Calculated properties

1. Sc6O4N [C2, No. 5]: r2SCAN compression modulus 166 GPa
2. TiNiAl2 [P3m1], (11-20) surface, 7.0 Å film: r2SCAN computed bandgap energy 0.0 eV
3. In2Ga2PAs3 [Pm, No. 6]: r2SCAN computed widest band gap in the vicinity of the Fermi level 0.495 eV, computed ε(lowest unoccupied) − ε(highest occupied) 0.495 eV
4. Sc5Pt4Sn [P4/mmm, No. 123]: PET-OMat-S (machine-learned potential) C44 36.71 GPa, Poisson's ratio (Voigt–Reuss–Hill average) 0.352, longitudinal wave velocity of the polycrystalline aggregate 3.961 km s⁻¹, speed of sound (shear waves, polycrystal) 1.894 km s⁻¹, Debye temperature Θ_D from the average sound velocity 237.1 K
5. TiMnCu4Ga2 [P4/mmm, No. 123], Ag dopant on a Ti site, 1 out of 4: PBEsol substitution energy E_sub 1.4 eV
6. LaSnSe [P4/nmm, No. 129], (100) surface, film 16.7 angstroms in thickness: HSE12 (remark: doubtful: it includes the strain energy of another functional's geometry) γ_surf 0.9 J/m2
7. Fr2PoCl4Br2 [I4/mmm]: MS1 hole effective mass (harmonic mean over directions) 1.970 m0
8. MnGeCl4 [C2/m, No. 12], neutral Mn vacancy, supercell of 36 atoms: r²SCAN+rVV10 computed widest band gap in the vicinity of the Fermi level 1.369 eV, computed ε(lowest unoccupied) − ε(highest occupied) 0.183 eV
9. Sn6Te3SeS4 [P1, No. 1]: PET-OMat-S (machine-learned potential) shear modulus (VRH average) 9.69 GPa, E_VRH 25.62 GPa, highest phonon frequency at q = 0 for the cell used in the calculation 218.6 cm^-1, ΔH_mix relative to Sn3Te2S2 (C2/m) and Sn3Se2S2 (C2/m) 2.752 meV/atom, Poisson's ratio (Voigt–Reuss–Hill average) 0.322, longitudinal wave velocity of the polycrystalline aggregate 2.677 km s⁻¹
10. Al4PAsSb2 [Cm, No. 8], (010) surface, film 6.2 angstroms in thickness: MACE-MPA-0 (machine-learned potential) γ_surf 0.5 J/m2
11. Sc2ZrIn, (100)-oriented film, t_film ≈ 13 Å, surface ∥ parent {110}_tet: HSE06 work function 3.5 eV
12. Sn2Ge3SiN8 [R3m, No. 160], neutral Sn vacancy (6-fold site), relative to the pure elements, supercell of 28 atoms: PET-OMat-S+D3(BJ) (machine-learned potential) formation energy E_f 6.9 eV